- trigonal Mo2SSe3 (P3m1), substitutional niobium on the molybdenum site (Nb(Mo)) (next to 6 Se), 25% Nb: LDA calculated occupied-unoccupied gap 0.000 eV